Compound & Space group & Method & Result \\
\hline
ZrMn2Ga5 & I4/mmm, #139 & DFT (r2SCAN) & small-sphere absorption in water over the 400–700 nm range 11 μm²/μm³; small-sphere absorption in water over the 700–1350 nm range 4.0 μm²/μm³ \\
Zr2CBi2 & R-3m, #166 & r2SCAN+rVV10 & resistivity × MFP, worst axis 132 ×10⁻¹⁶ Ω m² \\
K3AcSc2Te6 & C2/m & r2SCAN+rVV10 & calculated smallest direct gap 1.98 eV; calculated band gap with SOC 1.19 eV \\
C22H20N2O18U2 & P-1, #2 & r2SCAN + spin-orbit coupling & spin-splitting energy ΔE (VB) 0.00 meV; linear-in-k valence-band spin-splitting parameter 0.00 eV Å; energy separation of the spin-split conduction bands 0.00 meV; conduction-band spin-splitting coefficient α 0.00 eV Å \\
Sc4PSe3 & Cmmm, #65 & DFT (r2SCAN) & bulk modulus B 89 GPa \\
Rb2PdBrCl3 & Amm2 & r2SCAN+rVV10 & mean Rb Bader volume 27.0 Å³; mean Pd Bader volume 22.7 Å³; mean Br Bader volume 37.5 Å³; mean Cl Bader volume 31.5 Å³ \\
CdPoAt & C2/m, #12 & r2SCAN+rVV10 & V_zz(Cd) 7.30 ×10²¹ V/m²; η_Q(Cd) 0.44; V_zz(Po) 127 ×10²¹ V/m²; η_Q(Po) 0.22; V_zz(At) -83.5 ×10²¹ V/m²; η_Q(At) 0.28 \\
Cs4AgBr3 & Cmmm, #65 & r2SCAN+rVV10 shifted to the HSE06 gap & n (E ∥ a, λ = 589 nm) 1.93; refractive index along the b axis at 589 nm 1.92; n_c(589 nm) 2.01 \\
Sr3Ag4Au2 & C2/m, #12 & DFT (r2SCAN) & Drude plasma frequency 4.68 eV; rms band velocity at the Fermi level 8.13 ×10⁵ m/s; interconnect figure of merit ρλ 18.8 ×10⁻¹⁶ Ω m²; minimum unscreened plasma frequency 3.69 eV; largest intraband plasma frequency 5.15 eV; ρ_0λ along the best axis 15.8 ×10⁻¹⁶ Ω m² \\
MgTi2Mo & P4/mmm, #123 & DFT (r2SCAN) & N(E_F) 0.88 per eV per atom \\
Ca3Ni2Si3 & Cmcm & DFT (r2SCAN) & V_zz(Ni) 0.62 ×10²¹ V/m²; η_Q(Ni) 0.17; abs(C_Q) for Ni 2.42 MHz; highest NQR transition frequency for Ni 1.21 MHz \\
SrCa2IrO6 & P2_1/c, #14 & DFT (r2SCAN) & minimum iridium–oxygen bond distance d_min 1.91 Å; minimum calcium–oxygen bond distance d_min 2.32 Å; minimum strontium–oxygen bond distance d_min 2.36 Å \\
AuSeO3 & P-1, #2 & r2SCAN+rVV10 & hull distance 68 meV per atom; cohesive energy 3.48 eV/atom; density ρ 6.65 g/cm^3; E_form (SOC) -0.466 eV/atom \\
NdCuAl3 & I4mm, #107 & DFT (r2SCAN) & interband contribution to ε_2 at 0.5 eV 41; interband contribution to ε_2 at 0.75 eV 35; interband contribution to ε_2 at 1 eV 30; interband contribution to ε_2 at 1.25 eV 34; interband contribution to ε_2 at 1.5 eV 29; interband contribution to ε_2 at 2 eV 27 \\
V4W3Ru2 & P-3m1, #164 & DFT (r2SCAN) & density of states at the Fermi level with spin-orbit coupling 0.58 per eV per atom; SOC-corrected cohesive energy 6.13 eV/atom \\
HfFe4P2 & P4_2/mnm, #136 & DFT (r2SCAN) & V_zz(P) 0.63 ×10²¹ V/m²; η_Q(P) 0.42 \\